Relaxed structures from a DFT study of CO2 adsorbed on Al/Cu-terminated η2-CuAl(001) (axes b < c < a)

They can include metastable forms and reference structures, such as a clean host or a free molecule. Learned potentials proposed many of the starting structures, and made any amorphous part.

A slab (Al60CCu55O2), relaxed in rev-vdW-DF2 with the first 80 atoms held:
118
Lattice="11.861 0 0 -5.7262 10.3872 0 0 0 25" pbc="T T F"
Al 3.222 1.439 6
Cu 5.719 1.651 6.026
Al -0.295 3.516 6
Cu 2.202 3.728 6.026
Al 8.048 5.594 6
Cu -1.315 5.806 6.026
Al 4.531 7.671 6
Cu 7.028 7.883 6.026
Al 1.013 9.749 6
Cu 3.511 9.961 6.026
Al 8.217 1.863 6.053
Al 4.699 3.94 6.053
Al 1.182 6.018 6.053
Al -2.335 8.095 6.053
Al 6.008 10.173 6.053
Cu 1.074 1.818 7.314
Cu 9.417 3.895 7.314
Cu 5.9 5.973 7.314
Cu 2.382 8.05 7.314
Cu -1.135 10.128 7.314
Cu 10.333 1.429 7.399
Cu 6.815 3.507 7.399
Cu 3.298 5.584 7.399
Cu -0.219 7.662 7.399
Cu -3.737 9.739 7.399
Al 5.745 1.694 8.638
Al 2.228 3.772 8.638
Al -1.29 5.849 8.638
Al 7.054 7.926 8.638
Al 3.536 10.004 8.638
Al 2.954 0.985 8.86
Al -0.563 3.063 8.86
Al 7.78 5.14 8.86
Al 4.263 7.217 8.86
Al 0.745 9.295 8.86
Al 0.163 0.276 9.083
Al 8.507 2.353 9.083
Al 4.989 4.431 9.083
Al 1.472 6.508 9.083
Al -2.046 8.586 9.083
Cu 7.436 0.541 10.321
Cu 3.919 2.618 10.321
Cu 0.401 4.696 10.321
Cu -3.116 6.773 10.321
Cu 5.227 8.851 10.321
Cu 4.834 0.152 10.406
Cu 1.317 2.229 10.406
Cu -2.201 4.307 10.406
Cu 6.143 6.384 10.406
Cu 2.625 8.462 10.406
Al 9.552 0.107 11.668
Cu 0.189 0.319 11.694
Al 2.686 0.531 11.72
Al 6.035 2.185 11.668
Cu 8.532 2.397 11.694
Al -0.832 2.608 11.72
Al 2.517 4.262 11.668
Cu 5.015 4.474 11.694
Al 7.512 4.686 11.72
Al -1 6.34 11.668
Cu 1.497 6.551 11.694
Al 3.995 6.763 11.72
Al -4.518 8.417 11.668
Cu -2.02 8.629 11.694
Al 0.477 8.841 11.72
Cu 7.404 0.486 12.982
Cu 3.886 2.564 12.982
Cu 0.369 4.641 12.982
Cu -3.148 6.718 12.982
Cu 5.195 8.796 12.982
Cu 4.802 0.097 13.067
Cu 1.284 2.175 13.067
Cu -2.233 4.252 13.067
Cu 6.111 6.33 13.067
Cu 2.593 8.407 13.067
Al 0.214 0.362 14.305
Al 8.557 2.44 14.305
Al 5.04 4.517 14.305
Al 1.523 6.595 14.305
Al -1.995 8.672 14.305
Al -1.236 5.923 14.528
Al 7.088 7.984 14.527
Al 3.575 10.087 14.528
Al 5.805 1.709 14.565
Al 2.211 3.831 14.565
Al 2.951 0.979 14.653
Al 7.813 5.19 14.738
Al 4.291 7.271 14.738
Al -0.56 3.134 14.769
Al 0.806 9.332 14.769
Cu 4.134 2.982 15.942
Cu 6.718 3.392 16.017
Cu 3.245 5.443 16.017
Cu 10.261 1.297 16.081
Cu -0.3 7.534 16.081
Cu -3.832 9.577 16.053
Cu 7.672 1.019 16.249
Cu 0.706 5.133 16.249
Cu -2.862 7.202 16.179
Cu 5.48 9.279 16.179
Al 0.617 1.019 17.113
Cu 3.036 1.123 17.084
Al 8.924 3.068 17.127
Al 1.897 7.218 17.127
Al -1.614 9.342 17.113
Cu 7.846 5.268 17.238
Cu 4.344 7.336 17.238
Cu -0.413 3.224 17.283
Al -1.52 5.451 17.294
Al 6.778 7.458 17.265
Cu 0.815 9.504 17.283
Al 3.3 9.61 17.294
Al 5.313 4.978 17.439
Al 5.522 1.481 17.549
Al 2.149 3.473 17.549
C 4.505 3.611 18.765
O 5.155 2.517 19.059
O 3.234 3.652 19.059

A slab (Al60CCu55O2), relaxed in rev-vdW-DF2 with the first 80 atoms held:
118
Lattice="11.861 0 0 -5.7262 10.3872 0 0 0 25" pbc="T T F"
Al 3.222 1.439 6
Cu 5.719 1.651 6.026
Al -0.295 3.516 6
Cu 2.202 3.728 6.026
Al 8.048 5.594 6
Cu -1.315 5.806 6.026
Al 4.531 7.671 6
Cu 7.028 7.883 6.026
Al 1.013 9.749 6
Cu 3.511 9.961 6.026
Al 8.217 1.863 6.053
Al 4.699 3.94 6.053
Al 1.182 6.018 6.053
Al -2.335 8.095 6.053
Al 6.008 10.173 6.053
Cu 1.074 1.818 7.314
Cu 9.417 3.895 7.314
Cu 5.9 5.973 7.314
Cu 2.382 8.05 7.314
Cu -1.135 10.128 7.314
Cu 10.333 1.429 7.399
Cu 6.815 3.507 7.399
Cu 3.298 5.584 7.399
Cu -0.219 7.662 7.399
Cu -3.737 9.739 7.399
Al 5.745 1.694 8.638
Al 2.228 3.772 8.638
Al -1.29 5.849 8.638
Al 7.054 7.926 8.638
Al 3.536 10.004 8.638
Al 2.954 0.985 8.86
Al -0.563 3.063 8.86
Al 7.78 5.14 8.86
Al 4.263 7.217 8.86
Al 0.745 9.295 8.86
Al 0.163 0.276 9.083
Al 8.507 2.353 9.083
Al 4.989 4.431 9.083
Al 1.472 6.508 9.083
Al -2.046 8.586 9.083
Cu 7.436 0.541 10.321
Cu 3.919 2.618 10.321
Cu 0.401 4.696 10.321
Cu -3.116 6.773 10.321
Cu 5.227 8.851 10.321
Cu 4.834 0.152 10.406
Cu 1.317 2.229 10.406
Cu -2.201 4.307 10.406
Cu 6.143 6.384 10.406
Cu 2.625 8.462 10.406
Al 9.552 0.107 11.668
Cu 0.189 0.319 11.694
Al 2.686 0.531 11.72
Al 6.035 2.185 11.668
Cu 8.532 2.397 11.694
Al -0.832 2.608 11.72
Al 2.517 4.262 11.668
Cu 5.015 4.474 11.694
Al 7.512 4.686 11.72
Al -1 6.34 11.668
Cu 1.497 6.551 11.694
Al 3.995 6.763 11.72
Al -4.518 8.417 11.668
Cu -2.02 8.629 11.694
Al 0.477 8.841 11.72
Cu 7.404 0.486 12.982
Cu 3.886 2.564 12.982
Cu 0.369 4.641 12.982
Cu -3.148 6.718 12.982
Cu 5.195 8.796 12.982
Cu 4.802 0.097 13.067
Cu 1.284 2.175 13.067
Cu -2.233 4.252 13.067
Cu 6.111 6.33 13.067
Cu 2.593 8.407 13.067
Al 0.214 0.362 14.305
Al 8.557 2.44 14.305
Al 5.04 4.517 14.305
Al 1.523 6.595 14.305
Al -1.995 8.672 14.305
Al -1.244 5.923 14.527
Al 7.093 7.993 14.542
Al 3.579 10.08 14.527
Al 5.798 1.718 14.562
Al 2.223 3.829 14.562
Al 2.969 1.01 14.741
Al -0.564 3.131 14.754
Al 7.809 5.188 14.756
Al 4.291 7.266 14.756
Al 0.805 9.327 14.754
Cu 4.146 3.003 15.974
Cu 10.255 1.296 16.067
Cu 6.72 3.36 16.074
Cu 3.216 5.43 16.074
Cu -0.299 7.529 16.067
Cu -3.816 9.604 16.079
Cu 7.697 0.999 16.22
Cu 0.676 5.145 16.22
Cu -2.849 7.217 16.188
Cu 5.487 9.299 16.188
Al 0.603 1.029 17.121
Al 8.935 3.075 17.125
Al 5.411 5.144 17.116
Al 1.897 7.232 17.125
Al -1.599 9.334 17.121
Cu 3.049 1.147 17.241
Cu -0.453 3.224 17.264
Cu 7.872 5.295 17.257
Al -1.511 5.461 17.308
Cu 4.354 7.373 17.257
Al 6.828 7.544 17.31
Cu 0.834 9.469 17.264
Al 3.303 9.623 17.308
Al 5.594 1.356 17.514
Al 2.005 3.476 17.513
C 3.731 2.301 18.696
O 4.973 2.2 19.073
O 3.043 3.339 19.073
